At the SCAN+rVV10 level, CdSe (cadmium selenide) (space group P6_3/mmc) (started as C2/m) shows an energy relative to the NiAs type structure of -20.01 meV/atom.
At the TPSS level, ScP (scandium phosphide) (space group P6_3/mmc) (started as wurtzite) (remark: doubtful: it includes the strain energy of another functional's geometry) shows an energy relative to the NiAs type structure of 147.1 meV/atom.